Simulation summary

1. SnS2, 2D sheet: DFT-PBEsol theoretical energy band gap 1.50 eV
2. B2 TiCu (Pm-3m): DFT-PBEsol theoretical density 6.577 g/cm3, nearest-neighbor distance averaged over all atoms 2.634 Å, a 3.041 Å, minimum pair distance r_min around Cu sites 2.634 Å; vs measured: TiCu (amorphous): density = 6.25 g/cm³
3. rock-salt RbCl (Fm-3m): DFT-PBEsol conduction-band effective mass 0.42 m₀; vs measured: electron mass = 1.038 m_e (polaron mass, low temperature, cyclotron resonance)
4. Ti2HfCN2 (I4mm), -1.2% biaxial strain in the (001) plane: DFT-PBEsol theoretical energy band gap 0.00 eV